First-principles data

## single gas-phase pair of neutral Zn and Xe atoms, lowest state found, head-on (180° c.m. scattering), c.m. energies
scalar-relativistic ωB97M-V results
remark: not checked against measurements
distance of closest approach (at 1 eV): 2.588 Å
distance of closest approach (at 3 eV): 2.177 Å
distance of closest approach (at 10 eV): 1.770 Å
distance of closest approach (at 30 eV): 1.448 Å
distance of closest approach (at 100 eV): 1.133 Å
distance of closest approach (at 300 eV): 0.890 Å

## an isolated pair of neutral Al and Ir atoms, lowest electronic state found, head-on collision, by centre-of-mass energy
scalar-relativistic CCSD(T) results
remark: not checked against measurements
distance of closest approach (at 300 eV): 0.793 Å

## an isolated pair of neutral Sc and Ni atoms, lowest electronic state found, head-on collision, by centre-of-mass energy
scalar-relativistic CCSD(T) results
remark: not checked against measurements
distance of closest approach (at 1 eV): 1.533 Å
distance of closest approach (at 3 eV): 1.455 Å
distance of closest approach (at 10 eV): 1.310 Å
distance of closest approach (at 30 eV): 1.131 Å
distance of closest approach (at 100 eV): 0.902 Å
distance of closest approach (at 300 eV): 0.697 Å

## single gas-phase pair of neutral Ar and Zr atoms, lowest state found, head-on (180° c.m. scattering), c.m. energies
scalar-relativistic ωB97M-V results
remark: not checked against measurements
distance of closest approach (at 1000 eV): 0.550 Å
distance of closest approach (at 3000 eV): 0.3761 Å

## an isolated pair of neutral Cu and Rb atoms, lowest electronic state found, head-on collision, by centre-of-mass energy
scalar-relativistic Hartree-Fock results
remark: not checked against measurements
distance of closest approach (at 1 eV): 2.399 Å
distance of closest approach (at 3 eV): 2.005 Å
distance of closest approach (at 10 eV): 1.609 Å
distance of closest approach (at 30 eV): 1.316 Å
distance of closest approach (at 100 eV): 1.029 Å
distance of closest approach (at 300 eV): 0.806 Å

## single gas-phase pair of neutral F and Ru atoms, lowest state found, head-on (180° c.m. scattering), c.m. energies
scalar-relativistic Hartree-Fock results
remark: not checked against measurements
distance of closest approach (at 1000 eV): 0.4618 Å
distance of closest approach (at 3000 eV): 0.3016 Å

## single gas-phase pair of neutral Mg and Si atoms, lowest state found, head-on (180° c.m. scattering), c.m. energies
scalar-relativistic MP2 results
remark: not checked against measurements
distance of closest approach (at 1 eV): 1.952 Å
distance of closest approach (at 3 eV): 1.782 Å
distance of closest approach (at 10 eV): 1.485 Å
distance of closest approach (at 30 eV): 1.124 Å
distance of closest approach (at 100 eV): 0.808 Å
distance of closest approach (at 300 eV): 0.593 Å

## single gas-phase pair of neutral Sc and Au atoms, lowest state found, head-on (180° c.m. scattering), c.m. energies
scalar-relativistic LDA results
remark: not checked against measurements
distance of closest approach (at 1000 eV): 0.636 Å
distance of closest approach (at 3000 eV): 0.4516 Å

## single gas-phase pair of neutral F and Sn atoms, lowest state found, head-on (180° c.m. scattering), c.m. energies
scalar-relativistic PBE0 results
remark: not checked against measurements
distance of closest approach (at 1 eV): 1.472 Å
distance of closest approach (at 3 eV): 1.426 Å
distance of closest approach (at 10 eV): 1.319 Å
distance of closest approach (at 30 eV): 1.162 Å
distance of closest approach (at 100 eV): 0.934 Å
distance of closest approach (at 300 eV): 0.698 Å

## an isolated pair of neutral Ar and Re atoms, lowest electronic state found, head-on collision, by centre-of-mass energy
scalar-relativistic PBE0 results
remark: not checked against measurements
distance of closest approach (at 300 eV): 0.839 Å
distance of closest approach (at 1000 eV): 0.602 Å
distance of closest approach (at 3000 eV): 0.4258 Å

## single gas-phase pair of neutral Li and Ba atoms, lowest state found, head-on (180° c.m. scattering), c.m. energies
scalar-relativistic CCSD(T) results
remark: not checked against measurements; less sure, as one determinant describes the pair poorly
distance of closest approach (at 300 eV): 0.560 Å

## single gas-phase pair of neutral Ar and Cd atoms, lowest state found, head-on (180° c.m. scattering), c.m. energies
scalar-relativistic PBE0 results
remark: not checked against measurements
distance of closest approach (at 1 eV): 2.452 Å
distance of closest approach (at 3 eV): 2.075 Å
distance of closest approach (at 10 eV): 1.702 Å
distance of closest approach (at 30 eV): 1.392 Å
distance of closest approach (at 100 eV): 1.069 Å
distance of closest approach (at 300 eV): 0.817 Å

## single gas-phase pair of neutral Rb and Ir atoms, lowest state found, head-on (180° c.m. scattering), c.m. energies
scalar-relativistic CCSD(T) results
remark: not checked against measurements; lacks spin-orbit coupling, which matters here
distance of closest approach (at 1 eV): 1.998 Å
distance of closest approach (at 3 eV): 1.850 Å
distance of closest approach (at 10 eV): 1.647 Å
distance of closest approach (at 30 eV): 1.433 Å
distance of closest approach (at 100 eV): 1.177 Å

## single gas-phase pair of neutral Al and W atoms, lowest state found, head-on (180° c.m. scattering), c.m. energies
scalar-relativistic MP2 results
remark: not checked against measurements; lacks spin-orbit coupling, which matters here
distance of closest approach (at 1 eV): 1.951 Å
distance of closest approach (at 3 eV): 1.817 Å
distance of closest approach (at 10 eV): 1.570 Å
distance of closest approach (at 30 eV): 1.308 Å
distance of closest approach (at 100 eV): 1.033 Å

## single gas-phase pair of neutral V and Nb atoms, lowest state found, head-on (180° c.m. scattering), c.m. energies
scalar-relativistic MP2 results
remark: not checked against measurements; less sure, as one determinant describes the pair poorly
distance of closest approach (at 300 eV): 0.796 Å

## single gas-phase pair of neutral Rh and Re atoms, lowest state found, head-on (180° c.m. scattering), c.m. energies
scalar-relativistic r²SCAN results
remark: not checked against measurements; lacks spin-orbit coupling, which matters here
distance of closest approach (at 1 eV): 1.757 Å
distance of closest approach (at 3 eV): 1.690 Å
distance of closest approach (at 10 eV): 1.556 Å
distance of closest approach (at 30 eV): 1.387 Å
distance of closest approach (at 100 eV): 1.166 Å

## an isolated pair of neutral Sr and Au atoms, lowest electronic state found, head-on collision, by centre-of-mass energy
scalar-relativistic r²SCAN results
remark: not checked against measurements
distance of closest approach (at 1 eV): 2.007 Å
distance of closest approach (at 3 eV): 1.907 Å
distance of closest approach (at 10 eV): 1.712 Å
distance of closest approach (at 30 eV): 1.476 Å
distance of closest approach (at 100 eV): 1.201 Å
distance of closest approach (at 300 eV): 0.961 Å

## single gas-phase pair of neutral Sc and Nb atoms, lowest state found, head-on (180° c.m. scattering), c.m. energies
scalar-relativistic Hartree-Fock results
remark: not checked against measurements
distance of closest approach (at 3000 eV): 0.3927 Å

## single gas-phase pair of neutral Sc and Cs atoms, lowest state found, head-on (180° c.m. scattering), c.m. energies
scalar-relativistic ωB97M-V results
remark: not checked against measurements
distance of closest approach (at 1 eV): 2.508 Å
distance of closest approach (at 3 eV): 2.191 Å
distance of closest approach (at 10 eV): 1.846 Å
distance of closest approach (at 30 eV): 1.523 Å
distance of closest approach (at 100 eV): 1.170 Å
distance of closest approach (at 300 eV): 0.881 Å

## single gas-phase pair of neutral Ar and As atoms, lowest state found, head-on (180° c.m. scattering), c.m. energies
scalar-relativistic PBE0 results
remark: not checked against measurements
distance of closest approach (at 1 eV): 2.507 Å
distance of closest approach (at 3 eV): 2.003 Å
distance of closest approach (at 10 eV): 1.606 Å
distance of closest approach (at 30 eV): 1.320 Å
distance of closest approach (at 100 eV): 1.022 Å
distance of closest approach (at 300 eV): 0.751 Å

## an isolated pair of neutral Rh and Sb atoms, lowest electronic state found, head-on collision, by centre-of-mass energy
scalar-relativistic Hartree-Fock results
remark: not checked against measurements
distance of closest approach (at 3000 eV): 0.515 Å

## single gas-phase pair of neutral Cu and I atoms, lowest state found, head-on (180° c.m. scattering), c.m. energies
scalar-relativistic Hartree-Fock results
remark: not checked against measurements
distance of closest approach (at 1 eV): 1.899 Å
distance of closest approach (at 3 eV): 1.793 Å
distance of closest approach (at 10 eV): 1.597 Å
distance of closest approach (at 30 eV): 1.365 Å
distance of closest approach (at 100 eV): 1.101 Å
distance of closest approach (at 300 eV): 0.877 Å

## single gas-phase pair of neutral Si and Ta atoms, lowest state found, head-on (180° c.m. scattering), c.m. energies
scalar-relativistic r²SCAN results
remark: not checked against measurements
distance of closest approach (at 300 eV): 0.792 Å
distance of closest approach (at 1000 eV): 0.560 Å
distance of closest approach (at 3000 eV): 0.3913 Å

## single gas-phase pair of neutral Cl and Y atoms, lowest state found, head-on (180° c.m. scattering), c.m. energies
scalar-relativistic PBE0 results
remark: not checked against measurements
distance of closest approach (at 1000 eV): 0.538 Å
distance of closest approach (at 3000 eV): 0.3654 Å

## single gas-phase pair of neutral Ar and Nb atoms, lowest state found, head-on (180° c.m. scattering), c.m. energies
scalar-relativistic ωB97M-V results
remark: not checked against measurements
distance of closest approach (at 1 eV): 2.190 Å
distance of closest approach (at 3 eV): 1.956 Å
distance of closest approach (at 10 eV): 1.663 Å
distance of closest approach (at 30 eV): 1.372 Å
distance of closest approach (at 100 eV): 1.062 Å
distance of closest approach (at 300 eV): 0.808 Å

## single gas-phase pair of neutral Ca and Fe atoms, lowest state found, head-on (180° c.m. scattering), c.m. energies
scalar-relativistic CCSD(T) results
remark: not checked against measurements
distance of closest approach (at 1 eV): 2.184 Å
distance of closest approach (at 10 eV): 1.394 Å
distance of closest approach (at 30 eV): 1.152 Å
distance of closest approach (at 100 eV): 0.897 Å
distance of closest approach (at 300 eV): 0.693 Å
distance of closest approach (at 1000 eV): 0.4989 Å

## single gas-phase pair of neutral Nb and I atoms, lowest state found, head-on (180° c.m. scattering), c.m. energies
scalar-relativistic r²SCAN results
remark: not checked against measurements
distance of closest approach (at 1000 eV): 0.708 Å
distance of closest approach (at 3000 eV): 0.506 Å

## single gas-phase pair of neutral Cl and Mn atoms, lowest state found, head-on (180° c.m. scattering), c.m. energies
scalar-relativistic CCSD(T) results
remark: not checked against measurements
distance of closest approach (at 30 eV): 1.182 Å
distance of closest approach (at 100 eV): 0.905 Å
distance of closest approach (at 300 eV): 0.696 Å
distance of closest approach (at 1000 eV): 0.4731 Å
distance of closest approach (at 3000 eV): 0.315 Å

## single gas-phase pair of neutral Ti and Kr atoms, lowest state found, head-on (180° c.m. scattering), c.m. energies
scalar-relativistic PBE0 results
remark: not checked against measurements
distance of closest approach (at 1 eV): 2.290 Å
distance of closest approach (at 3 eV): 2.002 Å
distance of closest approach (at 10 eV): 1.678 Å
distance of closest approach (at 30 eV): 1.383 Å
distance of closest approach (at 100 eV): 1.065 Å
distance of closest approach (at 300 eV): 0.807 Å

## single gas-phase pair of neutral Al and Pb atoms, lowest state found, head-on (180° c.m. scattering), c.m. energies
scalar-relativistic PBE0 results
remark: not checked against measurements
distance of closest approach (at 300 eV): 0.826 Å
distance of closest approach (at 1000 eV): 0.579 Å
distance of closest approach (at 3000 eV): 0.4019 Å

## single gas-phase pair of neutral Re and Pb atoms, lowest state found, head-on (180° c.m. scattering), c.m. energies
scalar-relativistic CCSD(T) results
remark: not checked against measurements; lacks spin-orbit coupling, which matters here
distance of closest approach (at 1 eV): 2.125 Å
distance of closest approach (at 3 eV): 2.025 Å
distance of closest approach (at 10 eV): 1.831 Å
distance of closest approach (at 100 eV): 1.301 Å

## an isolated pair of neutral Zr and Pb atoms, lowest electronic state found, head-on collision, by centre-of-mass energy
scalar-relativistic ωB97M-V results
remark: not checked against measurements
distance of closest approach (at 300 eV): 0.992 Å
distance of closest approach (at 1000 eV): 0.741 Å
distance of closest approach (at 3000 eV): 0.538 Å